Crystal	System	Functional	Remark	Result
α-cristobalite SiO2(101) with 4.9 Q3 silanols (single Si-OH) per nm²	reaction O-SiH3* + N2H4 → O-SiH2(NHNH2)* + H2 (co-reactant's ligand exchange; following O-H* + SiH3(NiPr2) → O-SiH3* + HNiPr2; the grafted Si is bonded to one O of the surface), periodic surface cell, 1.63 nm²	ωB97M-V//r2SCAN+rVV10 with a CCSD(T) cluster correction	r2SCAN+rVV10 missed its lab check on barriers; a higher saddle may lie on the way	activation energy from the adsorbed state 1.61 eV; energy of the transition state above the separated reactants 0.75 eV; reverse barrier height with respect to the products in their adsorbed state 1.66 eV
Si(001)-(2×1):H with rebonded SB steps	reaction BH3(g) + H* → BH2* + H2(g) (exchange with a surface group; the two bonds swap partners) at a surface Si atom that is rebonded to a step, periodic surface cell, 4.73 nm²	HSE06-D3(BJ)//r2SCAN+rVV10	not checked against measurements; a higher saddle may lie on the way; the saddle covers only a later part of the step	activation energy from the adsorbed state 0.73 eV; energy of the transition state above the separated reactants -0.17 eV